DFT results

compound & case & method & remark & Gibbs free energy of association of the separated reactants into the reactant complex at 25 °C [kJ/mol] & relative Gibbs energy of TS1 (Si-O formation, 25 °C, separated reactants taken as zero) [kJ/mol] & relative Gibbs energy of intermediate 1 (adduct, 25 °C, separated reactants = 0) [kJ/mol] & G_rel of the 2nd TS (H transfer, 25 °C, reference: reactants at infinite separation) [kJ/mol] & G_rel of intermediate 2 (adduct, 25 °C, reference: reactants at infinite separation) [kJ/mol] & Gibbs free energy of the third transition state (Si–O cleavage with 3 H transfers) relative to the separated reactants at 25 °C [kJ/mol] \\
\hline
aqueous cleavage of the Si-O bond of Si(OH)2-O in the ring Si(OH)2O(SiH2O) (a cluster model of strained SiO2) by acid hydrolysis with H3O⁺ & associative attack at 1 molar etchant, with 3 more water molecules included explicitly & PBE0-D3(BJ)/SMD//B3LYP-D4 & this method missed its lab check; probably too high, as the hydronium must stay beside the bond & 24.9 & 48.0 & 40.8 & 39.1 & 38.4 & 46.2 \\